Computed values

[DFT-r2SCAN] rock-salt HfC in Fm-3m (remark: without LO-TO splitting): highest Γ-point phonon frequency = 422 1/cm
[DFT-PBE] GaY3N4 in P3m1 (remark: doubtful): mean electronic dielectric constant ε_∞ = 7.068
[MACE-MPA-0 (machine-learned potential)] Hf3Zr5N8 in P-6m2, P-6m2 ordered phase, 38% dissimilar pairs: ΔE_f = -1.73 eV atom⁻¹
[DFT-PBEsol] TaNbCN in P6_3mc, under biaxial strain of -1.6% in the (0001) plane: electronic DOS in a window of about ±0.2 eV centered on the Fermi energy = 0.302 states/eV per atom, ΔE vs. the undeformed cell = 10.56 meV per atom, mean biaxial stress (tension positive) = -9.525 GPa
[DFT-PBE] NaLiHg in P-6m2: softest optical mode frequency at q = 0 (negative if unstable) = -36.20 1/cm
[DFT-r2SCAN] ZrGeO4 in R-3m, shear strain of +2.4% between the [1-100] and [0001] directions: computed minimum vertical band gap = 5.149 eV
[DFT (LDA)] Pb2TiVS6 in Pmm2, under biaxial strain of +1.6% in the (001) plane: unit-cell parameter a = 4.695 Å, lattice parameter b = 9.318 Å, unit-cell edge length c = 4.804 Å, mass density = 5.575 g/cm3, mean nearest-neighbor separation = 2.354 Å, min. V–1NN distance = 2.057 Å
[DFT-PBEsol] YScInN3 in I4mm: directional harmonic mean hole mass ⟨1/m_h*⟩⁻¹ = 0.374 mₑ, VRH shear modulus G = 110.8 GPa, aggregate Young's modulus Y (VRH) = 275.3 GPa, c11 = 345.6 GPa, c12 = 75.80 GPa
[rev-vdW-DF2] SiC in P6_3/mmc: computed minimum vertical band gap = 0.915 eV; vs lab value: SiC (3C, F-43m): smallest direct gap 6.0 eV (298 K)
[MACE-MPA-0 (machine-learned potential)] Ga2Al2PSb3 in Pm: volume = 27.5 Å³ per atom
[DFT-PBEsol] Hf2SnGeO8 in Immm, at 7.5 GPa: volume = 11.3 Å³ per atom
[SevenNet-0 (machine-learned potential)] BaHgPb in C2/m, +4.5% biaxial strain in the (001) plane: volume = 36.6 Å³ per atom